Calculations on Sr2Pd2Cd (space group Immm) with r²SCAN yield a net spin moment of 0.00 Bohr magnetons per atom.

With r2SCAN+D4, we obtain for MoONCl (space group P2_1/m) an electron density-of-states effective mass of 1.63 m_e, a minimum energy separation to the next conduction band for states near the CBM of 0.17 eV, a smallest principal value of the conduction-band effective mass tensor of 0.55 m_e, an effective electron mass mn* in the direction of largest mass of 3.91 m_e, a splitting between the lowest and next conduction bands at the conduction band minimum of 0.35 eV and a m*_DOS,h of 7.24 m_e.

With r²SCAN, we obtain for LaYS3 (space group Pnma) a net spin moment of 0.00 Bohr magnetons per atom.

Calculations on Ba2NF (space group P-3m1) with r2SCAN+rVV10 yield a shear elastic modulus of 23.2 GPa and a modulus of elasticity in tension of 61 GPa.

Calculations on CaCuSi (space group P63/mmc) with PBEsol with the coupling to phonons yield an electronic specific heat coefficient γ of 9.45 mJ/(mol K²).

Calculations on Ta3GaB4 (space group P-6m2) with r²SCAN yield an atomic volume of 11.1 Å³/atom.

Calculations on Y2MgSn (space group Fm-3m) with PBEsol yield an atomic volume of 25.2 Å³/atom.

Experiment gives BN (P63/mmc) a density of 2.27 g/cm³ (hexagonal, ceramic, sintered). Calculations on BN (space group P6_3/mmc) with r2SCAN+D4 yield a mass density of 2.16 g/cm^3 and an energy above the convex hull of competing phases of 12 meV atom⁻¹.

Calculations on Y3Al4C5 (space group P6_3/mmc) with r²SCAN yield a maximum magnetic moment on an individual atom of 0.17 μB, a magnetisation μ0M of 0.05 T and a magnitude of the spin polarisation P at the Fermi energy of 12 %.

With HSE06, we obtain for Rb2TeI2Cl4 (space group I4/m) a theoretical bandgap energy of 2.39 eV.

With PBEsol, we obtain for Zr3Nb6Ge2C7 (space group R-3m) an average linear CTE at room temperature from full quasi-harmonic PBEsol calculations of 6.3 ×10⁻⁶ K⁻¹.

Calculations on Na3TaO4 (space group P2/c) (temperature: 300) with Boltzmann equation in r2SCAN yield an average lattice thermal conductivity at room temperature (r2SCAN) of 3.19 W/mK.

With r²SCAN, we obtain for Nb2AsS2 (space group R3m) a mass density of 5.63 g/cm^3 and a D(EF) of 0.54 per eV per atom.

Calculations on Nb2HTe4 (space group R3m) with PBE yield an E_form of -0.46 eV per atom.

Calculations on ScCN2H(CN2) (space group Cm) with r2SCAN, of the electrons alone, at long wavelengths yield an optical refractive index of 1.968 and a refractive index anisotropy (Δn) of 0.768.

With r2SCAN+rVV10, we obtain for Ti2CF2 MXene (remark: metallic, and in good metals electrons carry most of the heat) an average sound velocity vm of 3.65 km/s, a longitudinal sound velocity along the fastest direction of 8.13 km/s, a lowest elastic wave velocity along any direction of 2.70 km/s, a polycrystalline acoustic impedance of 26.3 MRayl and a Cahill's glass limit of the phonon thermal conductivity at room temperature of 1.23 W/mK.